First-principles data

amorphous SiO2 of low density, one Cl2 molecule by rev-vdW-DF2 on r2SCAN+rVV10 geometries (remark: not checked against measurements; the glass is a bond-switching model) => activation energy for permeation, from the gas phase to the top of the easiest path through the glass (median of 5 cells) -0.02 eV, energy barrier for diffusion along the easiest path through the glass (highest point minus lowest-energy site, median of 5 supercells) 0.44 eV